Calculated properties

Crystal & Space group & Case & Theory & Result \\
\hline
GeSiO4(001) slab & P-421m & slab thickness = 11.1 Å & PET-OMAD-S (machine-learned potential) & surface energy 2.5 J/m2 \\
CdCl2 & R-3m & sheet, 1 layer & PBE+D3 & electron affinity 3.9 eV \\